Within RPBE, Mo substituting for Cu at the Σ5 (310)[001] symmetric tilt grain boundary in fcc Cu (one Mo atom per 0.20 nm² of boundary, pulled along its normal at 0 K with the lateral lattice held, 40-site bicrystal 3.6 Å across at its narrowest with boundaries 12 Å apart, strain counted from the clean bicrystal's length, tension positive) is found to have a normal stress σ at a strain of 18% of 15.8 GPa and a normal stress σ at a strain of 21% of 16.6 GPa.